Computed values

[r2SCAN] V2O5 (Pbam): highest polar LO phonon frequency = 1051 cm⁻¹
[r2SCAN and r2SCAN+rVV10] Hg3Te2Cl2 (I213): highest polar LO phonon frequency = 186 cm⁻¹
[r2SCAN] CaHfN2 (R-3m): highest polar LO phonon frequency = 612 cm⁻¹
[r2SCAN] ZnInAlS4 (I-4): highest polar LO phonon frequency = 485 cm⁻¹